Calculated properties

## quadruple perovskite SrFe4Cu3O12 in Im-3, neutral iron on the copper site (Fe_Cu), 40-atom cell, from the pure elements
BEEF-vdW results
remark: doubtful: it includes the strain energy of another functional's geometry
defect formation energy: -1.0 eV

## BaAuIn2Ge in I4mm, neutral In-on-Au antisite, 25-atom cell, from the pure elements
rev-vdW-DF2 results
remark: doubtful: it includes the strain energy of another functional's geometry
defect formation energy: 1.1 eV